| compound | space group | functional | remark | result |
|---|---|---|---|---|
| Al5N6Sc | P-4m2 | PBEsol | - | calculated energy gap 2.58 eV |
| Ba2LaO6Sb | Fm-3m | PBEsol | without LO-TO splitting | maximum zone-center phonon frequency (no LO-TO splitting) 736 cm^-1 |